{"compound": "rhombohedral NiV3Ta2", "space_group": "R-3m", "method": "GGA-PBEsol", "lattice constant a [Å]": 4.865, "lattice constant c [Å]": 12.37}
{"compound": "tetragonal Sc5As4S", "space_group": "I4/m", "system": "(110)-oriented surface, 12.0 Å thick film", "method": "HSE06", "calculated band gap [eV]": 0.00}
{"compound": "triclinic VZnSc2O6", "space_group": "P1", "system": "neutral Sc-site vacancy (site 1 of 2), 30 atoms per supercell", "method": "r²SCAN+D3(BJ)", "net spin moment of the cell [μB]": 0.000, "largest spin moment on one atom [μB]": 0.000}
{"compound": "AgCu2Al5", "space_group": "Cm", "method": "BEEF-vdW", "density of states within about 0.4 eV of the Fermi level [states/eV per atom]": 0.285}
{"compound": "rhombohedral ZnYPS", "space_group": "R-3m", "system": "isolated sheet, number of layers: 2", "method": "rVV10", "mean electron mass [m_e]": 0.11}
{"compound": "hexagonal AlCo3Zr2", "space_group": "P63/mmc", "system": "(10-10)-oriented surface, 13.1 Å thick film", "method": "r²SCAN+rVV10", "surface energy [J/m2]": 2.74}
{"compound": "orthorhombic ordered Mg0.5Cd1.5SnO4", "space_group": "Imm2", "system": "In substituting for Sn, 1 of 4 replaced", "method": "GGA-PBEsol", "net spin moment of the cell [μB]": 1, "largest spin moment on one atom [μB]": 0.152}
{"compound": "Pt3Ni4Al7", "space_group": "P4/mmm", "system": "Ga substituting for Al (site 4 of 4), 3.57% Ga", "method": "r²SCAN", "lattice constant a [Å]": 2.947, "lattice constant c [Å]": 20.79, "mean distance from the doped site to its 14 nearest neighbours [Å]": 2.676, "change in volume per atom [%]": 0.070}
{"compound": "tetragonal Cu2AgY5", "space_group": "I4/mcm", "system": "neutral Cu on the Y site (12-fold site), 32-atom cell, chemical potentials of the pure elements", "method": "r²SCAN+D3(BJ)", "defect formation energy [eV]": 1.02}
{"compound": "orthorhombic Hf4O", "space_group": "Fdd2", "system": "(110)-oriented surface, 14.9 Å thick film", "method": "HSE06", "calculated band gap [eV]": 0.00}
{"compound": "ordered MoS0.5Te1.5", "system": "Se substituting for Te (site 2 of 3) in a sheet, 1 of 18 replaced", "method": "SOGGA", "remark": "doubtful", "electron affinity [eV]": 4.15}
{"compound": "In6P2As3Sb", "space_group": "P2/m", "method": "LDA", "density of states within about 0.4 eV of the Fermi level [states/eV per atom]": 0.485}
{"compound": "rhombohedral FeCrY2", "space_group": "R3m", "system": "vanadium substituting for Cr, 1 of 7 replaced", "method": "GGA-PBEsol", "substitution energy [eV]": 0.01}
{"compound": "tetragonal WNiFe2", "space_group": "P4/mmm", "method": "r²SCAN", "density of states within about 0.4 eV of the Fermi level [states/eV per atom]": 0.648, "largest spin moment on one atom [μB]": 1.729, "energy of mixing from Fe3W and Ni3W in the Pm-3m structure [meV/atom]": -87.24}
{"compound": "orthorhombic Al6NbTi5", "space_group": "Immm", "system": "(001)-oriented surface, 17.8 Å thick film", "method": "HSEsol", "density of states within about 0.2 eV of the Fermi level [states/eV per atom]": 0.499}
{"compound": "La2NiN2", "space_group": "I4/mmm", "system": "C substituting for N, 1 in 10", "method": "r²SCAN", "lattice constant a [Å]": 3.776, "lattice constant c [Å]": 12.06, "mean distance from the doped site to its nearest neighbour [Å]": 1.797, "change in volume per atom [%]": 0.955}